First-principles data

L10 AuCu in #123, (110) facet, 12.0 Å thick layer | DFT-PBEsol | specific surface energy: 1.40 J m-2
VNbC2 in P4/mmm, (110) surface, 4.4 Å film | DFT-PBEsol (remark: doubtful: it includes the strain energy of another functional's geometry) | specific surface energy: 1.73 J m-2
tetragonal NbSiC2 in #115 | DFT-PBEsol | V/N: 12.2 Å³ per atom
trigonal LiIn2 in #164, (0001) facet, 7.2 Å thick layer | DFT-PBE | specific surface energy: 0.56 J m-2
trigonal SnSi2Ge3 in #156, (11-20) facet, film thickness: 8.1 Å, termination: H | DFT-PBEsol | surface formation energy with respect to the bulk and H2 molecules: 0.266 J m-2
Ga3Al2AsSb4 in Imm2 | DFT-PBEsol | V/N: 27.6 Å³ per atom
tetragonal palladium silicide in #139, +1.5% biaxial strain in the (001) plane | PW91 | D(E) averaged from about 0.4 eV below to about 0.4 eV above EF: 0.419 states/eV per atom
trigonal K2Sb2HfS6 in #147, (10-10) facet, 5.9 Å thick layer | DFT-PBEsol | specific surface energy: 0.41 J m-2